First-principles data

Ge<sub>2</sub>O<sub>8</sub>SiSn [Pmmm, No. 47] was studied in PBE, where its a equals 2.944 Å, its unit-cell parameter b equals 6.368 Å, its c lattice constant equals 6.431 Å, its crystal density equals 5.787 g/cm3, its average distance from each atom to its closest neighbor equals 1.891 Å and its minimum first-shell coordination distance d<sub>min</sub> of O equals 1.845 Å.
Within optB88-vdW, AgPt<sub>2</sub>Zn [Pmmm, No. 47] ((100) plane strained biaxially by +2%, remaining dimensions unchanged) is found to have an electronic DOS in a window of about ±0.2 eV centered on the Fermi energy of 0.362 states/eV per atom, an average v<sub>F</sub> of 7.511 10⁵ m/s, a strain-induced change in total energy of 12.52 meV per atom and an average in-plane stress (tensile positive) of 5.978 GPa.
An ultrathin sheet of molybdenum diselenide (MoSe<sub>2</sub>) (both in-plane lattice constants changed by +3%) was studied in PBE0@PBE, where its theoretical direct band gap equals 2.532 eV.
Within PBE, Cs<sub>2</sub>FI [R-3m, No. 166] (at a pressure of 6 GPa) (remark: without LO-TO splitting) is found to have a highest optical phonon frequency at Γ of 188 cm^-1.
ClIn<sub>2</sub>PPd<sub>3</sub> [R3m, No. 160] (at a pressure of 7.5 GPa) was studied in PBEsol, where its cell volume per atom equals 17.3 Å^3/atom.
LiNbO<sub>6</sub>RbTa [R3m, No. 160] was studied in LDA, where its conduction-band effective mass equals 0.68 m_e.
Al<sub>2</sub>NiPt [P2<sub>1</sub>, No. 4] (+1.6% (010) biaxial strain) was studied in PBE (remark: doubtful), where its electronic DOS in a window of about ±0.2 eV centered on the Fermi energy equals 0.230 states/eV per atom.
Within LDA, yttrium monochloride (YCl) [P-3m1, No. 164] is found to have an electronic DOS in a window of about ±0.2 eV centered on the Fermi energy of 1.374 states/eV per atom and an average v<sub>F</sub> of 2.018 10⁵ m/s.
Within PET-OMAD-S+D3(BJ) (machine-learned potential), In<sub>2</sub>SSe [R3m, No. 160] is found to have a bulk modulus B<sub>0</sub> of 36 GPa.
Within MACE-MPA-0 (machine-learned potential), Li<sub>2</sub>OSe [P6<sub>3</sub>mc, No. 186] is found to have a cell volume per atom of 14.3 Å^3/atom.
Within r²SCAN, B13C2 [R-3m] (at 8 GPa) is found to have an electronic DOS in a window of about ±0.4 eV centered on the Fermi energy of 0.210 states/eV per atom.
ClNPt<sub>2</sub> [P-4m2, No. 115] was studied in PBEsol, where its bulk modulus B<sub>0</sub> equals 149 GPa.
Within vdW-DF-C09, AuNiBi2 [P-3m1] is found to have a lowest zone-center optical phonon frequency (negative if imaginary) of 78.40 cm^-1.
Within PBE, Pb2TiSnO6 [Amm2] (remark: doubtful: the cell's symmetry or starting geometry may have kept it from a lower structure) is found to have a conduction-band effective mass of 0.36 m_e.
Within HSE06, BaH<sub>4</sub>Sr [P4/mmm, No. 123] is found to have a theoretical energy gap of 1.62 eV.
Within PET-OMat-S (machine-learned potential), Ti<sub>3</sub>Zn [Pmm2, No. 25] (remark: without LO-TO splitting) is found to have a highest optical phonon frequency at Γ of 238 cm^-1.
Within WC, InN<sub>5</sub>Sc<sub>4</sub> [R-3m, No. 166] (+2% (0001) biaxial strain) is found to have a theoretical direct band gap of 1.482 eV.
Within PBE+D3, AlCu<sub>2</sub>InO<sub>4</sub> [P312, No. 149] (remark: doubtful: it includes the strain energy of another functional's geometry) is found to have a total energy with respect to the P-3m1-ordered phase of -54.99 meV per atom.
Within LDA, N<sub>5</sub>Nb<sub>4</sub>V [I4/mmm, No. 139] is found to have an electronic DOS in a window of about ±0.2 eV centered on the Fermi energy of 0.592 states/eV per atom, a spin polarization near the Fermi level of 15.10 % and a largest local spin magnetic moment μ<sub>spin</sub> of 0.929 μ_B.
A sheet of SnZnSSe was studied in HSE06 (remark: doubtful), where its theoretical direct band gap equals 1.014 eV.
Within optB88-vdW, Pb3S2Se [Immm] (+0.75% uniaxial strain along [100]) is found to have a strain-induced change in total energy of 0.306 meV per atom and a σ<sub>uniaxial</sub> (tensile > 0) of 0.452 GPa.
BaTe<sub>3</sub>Ti [P6<sub>3</sub>/mmc, No. 194] (-2% (0001) biaxial strain) was studied in PBE, where its electronic DOS in a window of about ±0.2 eV centered on the Fermi energy equals 0.460 states/eV per atom, its strain-induced change in total energy equals 5.840 meV per atom and its average in-plane stress (tensile positive) equals -1.456 GPa.
Within PBE, Cl<sub>6</sub>LaY [P-6, No. 174] (+1% (0001) biaxial strain) is found to have a cell volume per atom of 26.0 Å^3/atom.
GeSeSnTe [R3m, No. 160] (+1% uniaxial strain parallel to [0001]) was studied in vdW-DF-cx, where its cell volume per atom equals 26.9 Å^3/atom.